{"formula": "BaSrZr2O6", "sg": "I-42m", "xc": "GGA-PBEsol", "remark": "doubtful", "E_form [eV atom⁻¹]": -3.39}
{"formula": "SrPbRu2O6", "sg": "Pmma", "case": "Pmma order with 33% unlike pairs", "xc": "GGA-PBE", "E_form [eV atom⁻¹]": -1.36}